LDA gives Cd2Zn2SeTe3 (Pmm2) a hole effective mass (harmonic mean over directions) of 0.091 m₀.

TPSS gives Li3NbTe2S2 (Cmm2) a hole effective mass (harmonic mean over directions) of 1.288 m₀ and an energy of mixing ΔE_mix (reference states: Li3NbS4 and Li3NbTe4, both in space group P-43m) of -5.790 meV per atom.

r2SCAN gives monoclinic La5YTa2O14 (C2/m) a hole effective mass (harmonic mean over directions) of 2.188 m₀.

PBEsol gives Al4As3P (P-43m) a hole effective mass (harmonic mean over directions) of 0.258 m₀, a Voigt–Reuss–Hill shear modulus of 41.01 GPa, an E_VRH of 104.2 GPa, a maximum phonon frequency at Γ (simulation cell) of 395.2 cm⁻¹, an energy of mixing ΔE_mix (reference states: AlP and AlAs, both in space group F-43m) of 4.774 meV per atom and a Poisson's ratio (Voigt–Reuss–Hill average) of 0.271.

PBE gives monoclinic Pb2SnGeCl8 (P2/m) (remark: doubtful) a hole effective mass (harmonic mean over directions) of 1.555 m₀.

WC gives BaSr2Si6N2O12 (P-3) a hole effective mass (harmonic mean over directions) of 2.071 m₀.

mBJ predicts that trigonal CsLi3S2 (P-3m1) has a hole effective mass (harmonic mean over directions) of 3.443 m₀.

PBEsol predicts that monoclinic MgZnCd4O6 (Cm) (remark: doubtful: the gap is so narrow that the bands may be inverted) has a hole effective mass (harmonic mean over directions) of 0.240 m₀.

PBEsol gives monoclinic In3Ga3Al4Sb10 (Pm) (remark: doubtful: the gap is so narrow that the bands may be inverted) a hole effective mass (harmonic mean over directions) of 0.073 m₀.

RPBE predicts that Mg3CdO4 (P-43m) (remark: doubtful) has a hole effective mass (harmonic mean over directions) of 1.536 m₀.

r2SCAN predicts that monoclinic caesium dihydrogen arsenate (P2_1/m) (remark: doubtful) has a hole effective mass (harmonic mean over directions) of 5.565 m₀.

LDA gives a free-standing 2D crystal of orthorhombic diantimony triselenide (Pnma) (thickness 1 layer) a hole effective mass (harmonic mean over directions) of 0.559 m₀.

LDA gives tetragonal CsRbSnBr4Cl2 (I-4m2) (remark: doubtful) a hole effective mass (harmonic mean over directions) of 0.893 m₀.

PBEsol predicts that rhombohedral InAlO3 (R32) (remark: doubtful) has a hole effective mass (harmonic mean over directions) of 1.716 m₀.

PW91 gives trigonal SnGe2SeTe2 (P3m1) a hole effective mass (harmonic mean over directions) of 0.205 m₀.

GLLB-SC gives trigonal Sn3GeS4Se4 (P3m1) a hole effective mass (harmonic mean over directions) of 0.649 m₀.